With SG4, we obtain for a lead substitutional on aluminum (site 2 of 3) in GaAl3As4 [P3m1] (substituted fraction x = 1/12) a substitution energy of 1.9 eV.

Calculations on an indium substitutional on tin in SnGe6Se3Te4 [Cm] (substituted fraction x = 1/4) with DFT (LDA) (remark: doubtful: it includes the strain energy of another functional's geometry) yield a substitution energy of 0.1 eV.

With hybrid DFT (HSE06), we obtain for Br substituting for Te in Pd2Te3 [R-3c] (1 in 18) a substitution energy of 0.1 eV.

With DFT-PBEsol, we obtain for a silver substitutional on palladium in LaPd [Pnma] (substituted fraction x = 1/16) a substitution energy of 1.1 eV.

Calculations on Mo substituting for Sn in Cu2HgSnTe4 [I-42m] (1 in 4) with r2SCAN+rVV10 (remark: doubtful) yield a substitution energy of 1.6 eV.

Calculations on Li substituting for Cu (site 5 of 5) in PtCu5 [Cm] (1 in 30) with DFT-PBEsol yield a substitution energy of -0.5 eV.

Calculations on a cadmium substitutional on indium (site 1 of 2) in Ag2In [P-62m] (substituted fraction x = 1/9) with r2SCAN+SOC (remark: doubtful: it includes the strain energy of another functional's geometry) yield a substitution energy of -0.3 eV.

With r2SCAN+rVV10, we obtain for a mercury substitutional on aluminum (5-fold site) in andalusite (Al2SiO5) (substituted fraction x = 1/8) a substitution energy of 10.0 eV.